Calculated properties

With GGA-PBEsol, we obtain for trigonal ordered HgS0.25Se0.5Te0.25 (P3m1, No. 156) a mean atomic volume of 29.3 Å3/atom.
With TASK, we obtain for trigonal ordered Hg0.25Cd0.75Se0.25Te0.75 (P3m1, No. 156) a reciprocal of the direction-averaged inverse hole effective mass of 0.228 m_e.
Calculations on orthorhombic Zn2SiO4 (zinc silicate) (Imma, No. 74) with r2SCAN+rVV10 yield a formation energy of -2.17 eV/atom. As measured, Zn2SiO4 (R-3) has a formation enthalpy of -1644 kJ/mol, or -2.434 eV/atom.
Calculations on monoclinic Ba2PbSiSe6 (C2, No. 5) with HSEsol yield an electron effective mass of 0.27 m_e.
With GGA-PBEsol, we obtain for NaBr3 (P-1) (remark: doubtful: it relaxed to a cell whose proportions differ from the given one's by over 8%) an electron effective mass of 0.25 m_e.
With RPA@r2SCAN, we obtain for kesterite Cu2NiGeS4 a formation energy of -0.43 eV/atom.
Calculations on Zn2Sn2S3Se (Cm) with GGA-PBEsol yield a mean atomic volume of 24.7 Å3/atom.
With PET-OMat-S (machine-learned potential), we obtain for monoclinic Ta2NbCN2 (Pm, No. 6) (+1.5% shear deformation between [100] and [010]) a min. optical phonon freq. at Γ (imag. as negative) of 141.9 cm^-1.
Calculations on rhombohedral In5NP4 (R3m, No. 160) (+3% [0001] uniaxial strain, lateral dimensions fixed) with r²SCAN (remark: without LO-TO splitting) yield an ω_max(Γ) of 484 cm^-1.
With GGA-PBEsol, we obtain for K4Ta3NbO12 (Im-3m) (remark: doubtful) a reciprocal of the direction-averaged inverse hole effective mass of 1.454 m_e.
Calculations on hexagonal Sc3RhAl3Si2 (P-62m, No. 189) with GGA-PBEsol yield a mean atomic volume of 16.7 Å3/atom.
With HSE, we obtain for SrRuP (P4/nmm) (-2.4% biaxial strain in the (001) plane) a computed energy gap of 0.00 eV.